DFT results

the gas-phase dissociation SnH2(SiH3)⁺ → SnH(SiH3)⁺ (rearranged) + H
functional: ωB97M-V//ωB97X-D3(BJ)
remark: not checked against measurements
dissociation energy (T = 0 K): 2.35 eV

amorphous Al2O3 on amorphous SiO2, Al atom (bonded to 1 H at 1.62 Å, 3 O at 1.77 to 2.10 Å and 1 Si at 2.43 Å; bonded to the added H; 2.1 Å into the amorphous Al2O3 from the interface) at an O vacancy with added H (charge -1; 1.2 Å into the amorphous Al2O3 from the interface) in a stack
functional: PBEsol ΔSCF on HSE06 geometries
remark: atoms' shifts narrowly missed their lab check; one small model of the interface; atoms move off their sites; the frozen core made Al's shifts 12% off in test molecules
ΔBE (Al 2p, same atom, with defect minus without): -1.01 eV
initial-state contribution to the Al 2p core-level shift relative to the same atom without the defect: -0.49 eV
contribution of final-state screening to the aluminum 2p XPS shift compared with the same atom without the defect: -0.52 eV

reaction Ta(NH)* → TaN* + H* on N-terminated ε-TaN(10-11)
functional: RPBE//rev-vdW-DF2
forward barrier Ea,fwd, referenced to the adsorbed reactant: 0.93 eV

fluorite-type cobalt disilicide (Fm-3m, cubic), (110)-oriented single crystal, current direction [1-10], completely diffuse boundary scattering at the surfaces
functional: r²SCAN + a Boltzmann size-effect model
remark: not checked against measurements; its bulk resistivity comes from a calculation that missed its lab check
295 K resistivity of a square nanowire, 5 nm × 5 nm cross-section: 28.4 μΩ cm
295 K resistivity of a square nanowire, 10 nm × 10 nm cross-section: 18.2 μΩ cm
295 K resistivity of a square nanowire, 20 nm × 20 nm cross-section: 13.2 μΩ cm